formula	space group	system	theory	remark	result
PtAl	P213	free-standing 0.87 nm diameter [100] nanowire, 20 atoms per repeat, as Al10Pt10, 300 K, current along the wire	DFT-r2SCAN	not checked against measurements	ballistic conductance at E − E$_F$ = -0.2 eV 3.18 G₀; ballistic conductance at E − E$_F$ = -0.1 eV 3.23 G₀; ballistic conductance at E − E$_F$ = +0.1 eV 2.97 G₀; ballistic conductance at E − E$_F$ = +0.2 eV 2.53 G₀
Al	No. 225	freestanding NW (wire axis ∥ [100], D = 1.51 nm), 45 atoms/cell, 300 K, I ∥ wire axis	RPBE on rescaled r²SCAN geometries	not checked against measurements	ballistic conductance at E − E$_F$ = -0.2 eV 26.8 G₀; ballistic conductance at E − E$_F$ = -0.1 eV 28.1 G₀; ballistic conductance at E − E$_F$ = +0.1 eV 28.3 G₀; ballistic conductance at E − E$_F$ = +0.2 eV 29.6 G₀
Ta	No. 229	freestanding NW (wire axis ∥ [111], D = 1.73 nm), 37 atoms/cell, 300 K, I ∥ wire axis	DFT-r2SCAN	not checked against measurements; magnetic here, unlike the bulk, perhaps spuriously; functionals differ widely on its moments; its moments gain little, and may vanish with more k-points; the k-mesh may miscount a channel	ballistic conductance G$_b$ 20.6 G₀; ballistic electrical conductance divided by cross-section area 0.682 ×10¹⁵ S/m²; ballistic G/A as a fraction of the bulk value 0.400; σ/σ$_{bulk}$ (same constant τ) 0.198; max(G$_{up}$, G$_{down}$)/G$_{total}$ in the ballistic limit 50 %
Ag	No. 225	freestanding NW (wire axis ∥ [110], D = 1.51 nm), 30 atoms/cell, 300 K, I ∥ wire axis	PBEsol on rescaled r²SCAN geometries	not checked against measurements	ballistic conductance G$_b$ 21.7 G₀; ballistic electrical conductance divided by cross-section area 0.967 ×10¹⁵ S/m²; ballistic G/A as a fraction of the bulk value 1.05; σ/σ$_{bulk}$ (same constant τ) 0.908
CoSi	P213	free-standing 0.65 nm diameter [100] nanowire, 14 atoms per repeat, as Co7Si7, 300 K, current along the wire	DFT-r2SCAN	not checked against measurements; partly reconstructed from the ideal cut; magnetic here, unlike the bulk, perhaps spuriously; very sensitive to the Fermi level	ballistic conductance at E − E$_F$ = -0.2 eV 2.51 G₀; ballistic conductance at E − E$_F$ = -0.1 eV 2.33 G₀; ballistic conductance at E − E$_F$ = +0.1 eV 1.52 G₀; ballistic conductance at E − E$_F$ = +0.2 eV 1.52 G₀
Ru	No. 194	freestanding NW (wire axis ∥ [10-10], D = 0.94 nm), 24 atoms/cell, 300 K, I ∥ wire axis	PBEsol on rescaled r²SCAN geometries	not checked against measurements; functionals differ widely on its moments	ballistic conductance G$_b$ 7.70 G₀; ballistic electrical conductance divided by cross-section area 0.871 ×10¹⁵ S/m²; ballistic G/A as a fraction of the bulk value 0.614; σ/σ$_{bulk}$ (same constant τ) 0.178
Pt	No. 225	freestanding NW (wire axis ∥ [111], D = 1.25 nm), 55 atoms/cell, 300 K, I ∥ wire axis	r²SCAN on rescaled PBEsol geometries	not checked against measurements	ballistic conductance at E − E$_F$ = -0.2 eV 10.1 G₀; ballistic conductance at E − E$_F$ = -0.1 eV 8.97 G₀; ballistic conductance at E − E$_F$ = +0.1 eV 8.06 G₀; ballistic conductance at E − E$_F$ = +0.2 eV 6.52 G₀
CoSi$_2$	No. 225	freestanding NW (wire axis ∥ [100], D = 1.04 nm), 36 atoms per unit cell, composition Co$_{12}$Si$_{24}$, T = 300 K, transport along the wire axis	DFT-r2SCAN	not checked against measurements; magnetic here, unlike the bulk, perhaps spuriously	ballistic conductance G$_b$ 3.32 G₀; ballistic electrical conductance divided by cross-section area 0.304 ×10¹⁵ S/m²; ballistic G/A as a fraction of the bulk value 0.383; σ/σ$_{bulk}$ (same constant τ) 0.217; majority-spin fraction of the ballistic conductance 49 %
ZrN	No. 225	freestanding NW (wire axis ∥ [100], D = 0.63 nm), 12 atoms per unit cell, composition Zr$_6$N$_6$, T = 300 K, transport along the wire axis	PBEsol + non-self-consistent spin-orbit coupling on rescaled r²SCAN geometries	not checked against measurements	ballistic conductance G$_b$ 3.99 G₀; ballistic electrical conductance divided by cross-section area 0.996 ×10¹⁵ S/m²; ballistic G/A as a fraction of the bulk value 0.947; σ/σ$_{bulk}$ (same constant τ) 0.720
TiSi$_2$	No. 70	freestanding NW (wire axis ∥ [001], D = 0.56 nm), bulk lattice parameters ordered a < b < c, periodic unit Ti$_5$Si$_{10}$ with 15 atoms, at 300 K, I ∥ wire axis	PBEsol on rescaled r²SCAN geometries	not checked against measurements; partly reconstructed from the ideal cut	ballistic conductance at E − E$_F$ = -0.2 eV 0.861 G₀; ballistic conductance at E − E$_F$ = -0.1 eV 0.587 G₀; ballistic conductance at E − E$_F$ = +0.1 eV 0.698 G₀; ballistic conductance at E − E$_F$ = +0.2 eV 0.591 G₀
Co	Fm-3m	free-standing 0.56 nm diameter [111] nanowire, 14 atoms per repeat, 300 K, current along the wire	r²SCAN on rescaled PBEsol geometries	not checked against measurements; a lower magnetic state may have been missed	ballistic conductance G$_b$ 2.21 G₀; ballistic electrical conductance divided by cross-section area 0.687 ×10¹⁵ S/m²; ballistic G/A as a fraction of the bulk value 0.559; σ/σ$_{bulk}$ (same constant τ) 0.502; majority-spin fraction of the ballistic conductance 67 %
RhAl	No. 221	freestanding NW (wire axis ∥ [110], D = 1.2 nm), 36 atoms per unit cell, composition Al$_{18}$Rh$_{18}$, T = 300 K, transport along the wire axis	RPBE on rescaled r²SCAN geometries	not checked against measurements; a slightly lower magnetic state may exist	ballistic conductance G$_b$ 10.3 G₀; ballistic electrical conductance divided by cross-section area 0.689 ×10¹⁵ S/m²; ballistic G/A as a fraction of the bulk value 1.64; σ/σ$_{bulk}$ (same constant τ) 0.958
NiSi$_2$	No. 225	freestanding NW (wire axis ∥ [110], D = 0.81 nm), 15 atoms per unit cell, composition Ni$_5$Si$_{10}$, T = 300 K, transport along the wire axis	DFT-r2SCAN	not checked against measurements; magnetic here, unlike the bulk, perhaps spuriously; another spin state competes	ballistic conductance at E − E$_F$ = -0.2 eV 3.05 G₀; ballistic conductance at E − E$_F$ = -0.1 eV 3.44 G₀; ballistic conductance at E − E$_F$ = +0.1 eV 5.27 G₀; ballistic conductance at E − E$_F$ = +0.2 eV 4.69 G₀
RhSi	P213	free-standing 1.07 nm diameter [110] nanowire, 46 atoms per repeat, as Rh23Si23, 300 K, current along the wire	PBEsol + non-self-consistent spin-orbit coupling on rescaled r²SCAN geometries	not checked against measurements	ballistic conductance G$_b$ 1.68 G₀; ballistic electrical conductance divided by cross-section area 0.146 ×10¹⁵ S/m²; ballistic G/A as a fraction of the bulk value 1.48; σ/σ$_{bulk}$ (same constant τ) 0.683
TaP	I41md	free-standing 0.41 nm diameter [110] nanowire, 4 atoms per repeat, as Ta2P2, 300 K, current along the wire	DFT-r2SCAN	not checked against measurements; magnetic here, unlike the bulk, perhaps spuriously	ballistic conductance at E − E$_F$ = -0.2 eV 1.26 G₀; ballistic conductance at E − E$_F$ = -0.1 eV 1.89 G₀; ballistic conductance at E − E$_F$ = +0.1 eV 2.00 G₀; ballistic conductance at E − E$_F$ = +0.2 eV 2.01 G₀
WSi$_2$	No. 139	freestanding NW (wire axis ∥ [110], D = 0.48 nm), 6 atoms per unit cell, composition W$_2$Si$_4$, T = 300 K, transport along the wire axis	PBEsol + non-self-consistent spin-orbit coupling on rescaled r²SCAN geometries	not checked against measurements; partly reconstructed from the ideal cut; run without spin, though it may be magnetic	ballistic conductance G$_b$ 1.58 G₀; ballistic electrical conductance divided by cross-section area 0.692 ×10¹⁵ S/m²; ballistic G/A as a fraction of the bulk value 5.24; σ/σ$_{bulk}$ (same constant τ) 3.30
TaAs	No. 109	freestanding NW (wire axis ∥ [100], D = 1.01 nm), 16 atoms per unit cell, composition Ta$_8$As$_8$, T = 300 K, transport along the wire axis	DFT-r2SCAN	not checked against measurements; partly reconstructed from the ideal cut	ballistic conductance at E − E$_F$ = -0.2 eV 2.80 G₀; ballistic conductance at E − E$_F$ = -0.1 eV 2.06 G₀; ballistic conductance at E − E$_F$ = +0.1 eV 2.41 G₀; ballistic conductance at E − E$_F$ = +0.2 eV 2.37 G₀
NbP	No. 109	freestanding NW (wire axis ∥ [100], D = 0.78 nm), 10 atoms per unit cell, composition Nb$_5$P$_5$, T = 300 K, transport along the wire axis	DFT-r2SCAN	not checked against measurements	ballistic conductance at E − E$_F$ = -0.2 eV 4.41 G₀; ballistic conductance at E − E$_F$ = -0.1 eV 2.47 G₀; ballistic conductance at E − E$_F$ = +0.1 eV 3.98 G₀; ballistic conductance at E − E$_F$ = +0.2 eV 4.01 G₀
MoP	P-6m2	free-standing 1.56 nm diameter [0001] nanowire, 42 atoms per repeat, as Mo21P21, 300 K, current along the wire	RPBE on rescaled r²SCAN geometries	not checked against measurements; functionals differ widely on its moments; its moments gain little, and may vanish with more k-points; the k-mesh may miscount a channel	ballistic conductance at E − E$_F$ = -0.2 eV 14.7 G₀; ballistic conductance at E − E$_F$ = -0.1 eV 15.5 G₀; ballistic conductance at E − E$_F$ = +0.1 eV 11.2 G₀; ballistic conductance at E − E$_F$ = +0.2 eV 12.4 G₀
TaN	No. 187	freestanding NW (wire axis ∥ [10-10], D = 1.23 nm), 56 atoms per unit cell, composition Ta$_{28}$N$_{28}$, T = 300 K, transport along the wire axis	DFT-r2SCAN	not checked against measurements; magnetic here, unlike the bulk, perhaps spuriously; very sensitive to the Fermi level; another spin state competes; the k-mesh may miscount a channel	ballistic conductance at E − E$_F$ = -0.2 eV 2.18 G₀; ballistic conductance at E − E$_F$ = -0.1 eV 2.26 G₀; ballistic conductance at E − E$_F$ = +0.1 eV 1.75 G₀; ballistic conductance at E − E$_F$ = +0.2 eV 1.81 G₀
RuSi	No. 221	freestanding NW (wire axis ∥ [110], D = 0.55 nm), 8 atoms per unit cell, composition Ru$_4$Si$_4$, T = 300 K, transport along the wire axis	PBEsol on rescaled r²SCAN geometries	not checked against measurements	ballistic conductance G$_b$ 2.51 G₀; ballistic electrical conductance divided by cross-section area 0.813 ×10¹⁵ S/m²; ballistic G/A as a fraction of the bulk value 1.80; σ/σ$_{bulk}$ (same constant τ) 0.804; majority-spin fraction of the ballistic conductance 56 %
Mo3Si	Pm-3n	free-standing 0.42 nm diameter [111] nanowire, 8 atoms per repeat, as Mo6Si2, 300 K, current along the wire	PBEsol on rescaled r²SCAN geometries	not checked against measurements; partly reconstructed from the ideal cut	ballistic conductance at E − E$_F$ = -0.2 eV 0.118 G₀; ballistic conductance at E − E$_F$ = -0.1 eV 0.0028 G₀; ballistic conductance at E − E$_F$ = +0.1 eV 0.0048 G₀; ballistic conductance at E − E$_F$ = +0.2 eV 0.189 G₀
TiSi	Pnma	free-standing 0.76 nm diameter [100] nanowire, 20 atoms per repeat, as Ti10Si10, 300 K, current along the wire	DFT-r2SCAN	not checked against measurements; magnetic here, unlike the bulk, perhaps spuriously; functionals differ widely on its moments	ballistic conductance G$_b$ 1.82 G₀; ballistic electrical conductance divided by cross-section area 0.310 ×10¹⁵ S/m²; ballistic G/A as a fraction of the bulk value 1.30; σ/σ$_{bulk}$ (same constant τ) 0.842; majority-spin fraction of the ballistic conductance 71 %
Mo	No. 229	freestanding NW (wire axis ∥ [111], D = 1.18 nm), 19 atoms/cell, 300 K, I ∥ wire axis	RPBE on rescaled r²SCAN geometries	not checked against measurements	ballistic conductance at E − E$_F$ = -0.2 eV 16.4 G₀; ballistic conductance at E − E$_F$ = -0.1 eV 17.0 G₀; ballistic conductance at E − E$_F$ = +0.1 eV 20.1 G₀; ballistic conductance at E − E$_F$ = +0.2 eV 24.0 G₀